Calculated properties

Formula; System; Method; Remark; Kinematic minimum of the He ion energy for producing the threshold recoil [eV]; Kinematic minimum of the Ne ion energy for producing the threshold recoil [eV]; Kinematic minimum of the Ar ion energy for producing the threshold recoil [eV]; Kinematic minimum of the Kr ion energy for producing the threshold recoil [eV]; Kinematic minimum of the Xe ion energy for producing the threshold recoil [eV]; Threshold electron energy for knock-on ejection [keV]
bare α-quartz SiO2(0001), closed by siloxane bridges; recoil ejection of O from the surface, kick 25° from the outward normal at a random open azimuth to the O atom, which has 2 O-Si bonds to the surface and is outermost, 1.44 nm² cell at 0 K; r2SCAN molecular dynamics; "not checked against measurements; from the kinematics of one elastic head-on hit from behind, so not a sputtering threshold"; 17.1; 11.1; 13.4; 20.4; 28.3; 74.6
clean W(110) surface after addition of 1.2 O/nm²; recoil ejection of O from the surface, PKA: outermost O with 3 O–W bonds to the surface, direction: outward normal, cell: 0.85 nm², temperature: 0 K; r2SCAN molecular dynamics; "this method missed its lab check on differences between elements' cohesive energies; from the kinematics of one elastic head-on hit from behind, so not a sputtering threshold"; 11.6; 7.55; 9.12; 13.8; 19.2; 51.7
rearranged amorphous Si3N4 with F and NH; recoil ejection of H from the surface, T = 0 K, cell area A = 1.16 nm², outward recoil ⊥ surface, outermost H bound to 1 surface N; r2SCAN molecular dynamics; "not checked against measurements; a learned potential made the glass; from the kinematics of one elastic head-on hit from behind, so not a sputtering threshold"; 8.79; 31.2; 58.9; 120; 187; 2.59
H-passivated Si(100)-2×1 (one H on every dimer atom) after H-to-Br exchange at an areal density of 0.8 nm⁻²; recoil ejection of Br from the surface, T = 0 K, cell area A = 1.18 nm², outward recoil ⊥ surface, outermost Br bound to 1 surface Si; r2SCAN molecular dynamics; "this method missed its lab check on differences between elements' cohesive energies; from the kinematics of one elastic head-on hit from behind, so not a sputtering threshold"; 26.4; 7.46; 5.40; 4.81; 5.11; 152